Calculated properties

When the Sb<sub>Ge</sub> defect (site 6 of 6) in SnSi<sub>2</sub>Ge<sub>3</sub> (Cm, no. 8) (1 in 18) is calculated with r²SCAN, the calculated largest energy gap near the Fermi level is 0.431 eV and the calculated energy gap between occupied and unoccupied states is 0.000 eV.
We ran r²SCAN on the Sn<sub>Pt</sub> defect in CdPtF<sub>6</sub> (R-3, no. 148) (1 in 4) (remark: doubtful: it includes the strain energy of another functional's geometry) and found that its substitutional energy is -6.02 eV.